compound & space group & system & functional & strain at the best simple match to Si(111) [%] & strain at the best match to Si(111) that keeps its symmetry [%] & strain at the best simple match to Si(111) that keeps its symmetry [%] & smallest cell that fits Si(111) within 2% [Å²] \\
\hline
BeS & P6₃mc & substrate: Si(111) & r²SCAN+rVV10 & 12.0 & 3.0 & 12.0 & 90 \\